At the HISS+SOC level, CdMg3TeSSe2 in Amm2, orthorhombic shows a calculated band gap of 2.3 eV.
At the rev-vdW-DF2 level, 2H-tungsten disulfide (under +4.5% shear between [0001] and [1-100]) shows a calculated band gap of 1.0 eV. Experimentally, unstrained WS2 (P63/mmc) has a band gap of 1.35 eV (indirect, bulk).
According to LDA, MgSbSe2I in C2/m, monoclinic has a calculated band gap of 1.4 eV.
According to PBE0-1/3, Cs2LiAlCl6 in Fm-3m, cubic (at 1.5 GPa) has a calculated band gap of 6.9 eV.
At the HSE06 level, BaNiRuGe2 in F222, orthorhombic shows a calculated band gap of 0.0 eV.
At the HSE06 level, MgCu2HfTe4 in I-42m, tetragonal (under biaxial strain of -3% in the (001) plane, other dimensions fixed) shows a calculated band gap of 1.7 eV.
According to DD-r2SCANH, tetragonal strontium molybdate has a calculated band gap of 6.7 eV.
At the TM level, LaPd4Zn in Cmmm, orthorhombic (-3% biaxial strain parallel to (100)) shows a calculated band gap of 0.0 eV.
At the rev-vdW-DF2 level, RbSnH in P2_1/m, monoclinic (same cell size and shape as KSnH) shows a calculated band gap of 0.6 eV.
According to HSE06, Al4SbAs3 in P2_1, monoclinic has a calculated band gap of 0.7 eV.
According to HISS, TiPd2Cd in P4/mmm has a calculated band gap of 0.0 eV.
At the HSE06 level, Pb4SnTe5 in R-3m, rhombohedral (under biaxial strain of -3% in the (0001) plane, other dimensions fixed) shows a calculated band gap of 0.6 eV. In experiments on Pb0.8Sn0.2Te (alloy, Fm-3m), the band gap is 0.21 eV (300 K, p-type, electrolyte contact, near-surface region, capacitance-voltage extrapolation).
At the HSE06 level, HfAu4 in I4/m shows a calculated band gap of 0.0 eV.
At the HSE06 level, Mg2CdHgSSe3 in Amm2, orthorhombic shows a calculated band gap of 1.8 eV.
At the r²SCAN level, In2Al2SbAs3 in P-4m2, tetragonal (uniaxial [001] strain of -0.75%) shows a calculated band gap of 0.8 eV.
At the r²SCAN level, RbCdAs in P4/nmm (on the lattice of KCdAs) shows a calculated band gap of 0.7 eV.
At the HSE06 level, Al8As3N5 in I-4m2, tetragonal shows a calculated band gap of 0.0 eV.
At the HISS level, YbLuCo4 in I-4m2 shows a calculated band gap of 0.0 eV.
At the TASK level, InGeCrF6 in P3 (+0.75% uniaxial strain along [11-20]) shows a calculated band gap of 2.2 eV.
At the PBEsol level, FeNiP in P-62m, hexagonal (under +3.6% shear between [11-20] and [0001]) shows a calculated band gap of 0.0 eV.
At the DD-RSH-CAM level, YH2S2Cl in P2_1/m, monoclinic shows a calculated band gap of 4.4 eV.
According to PBEsol0, Pb2Sn2SeTe3 in R3m, rhombohedral (-0.5% biaxial strain parallel to (0001)) has a calculated band gap of 1.0 eV.
At the r²SCAN level, B4 magnesium selenide shows a calculated band gap of 3.4 eV. Experimentally, MgSe (zinc blende, F-43m) has a band gap of 4.05 eV (300 K).
At the optB86b-vdW level, SnSO in P2_12_12, orthorhombic shows a calculated band gap of 0.0 eV.
According to HSE12s, AlBNP in P3m1, trigonal (+0.75% biaxial strain parallel to (0001)) has a calculated band gap of 2.2 eV.
According to DSH, Li3NbS3Te in R3m, rhombohedral (+2% biaxial strain parallel to (0001)) has a calculated band gap of 4.4 eV.
According to PBEsol, MgZnCdSe3 in P2_1, monoclinic has a calculated band gap of 1.4 eV.
At the HSE06 level, PbCu2O3 in Cmmm, orthorhombic (same cell size and shape as BaCu2O3) shows a calculated band gap of 0.0 eV.
According to LDA, La3Y3InGa2Ge3 in C2 has a calculated band gap of 0.0 eV.
At the PBEsol+DMFT level, NbFe2Ni in P4/mmm, tetragonal (at 2.5 GPa) shows a calculated band gap of 0.0 eV.
According to PBEsol, TiAg2In in P4mm, tetragonal has a calculated band gap of 0.0 eV.
According to r2SCANh, ZrS2 (zirconium disulfide) in R-3m, rhombohedral has a calculated band gap of 1.6 eV. As measured, ZrS2 (P-3m1) has a band gap of 1.68 eV (n-type).